First-principles data

When an atomically thin sheet of NiTe (two layers, turned 180°, Te over a deeper Te) is calculated with HSE06+D3(BJ), the density of states N(E) averaged over approximately E$_{F}$ ± 0.2 eV is 0.563 states/eV per atom.
When a sheet of Mn2Ga2Se5 (two layers, parallel, Se over Ga) is calculated with r²SCAN+rVV10, the density of states N(E) averaged over approximately E$_{F}$ ± 0.2 eV is 0.058 states/eV per atom, the maximum site-projected spin moment is 4.524 μ_B and the bilayer E$_{bind}$ per unit area is 0.261 J/m².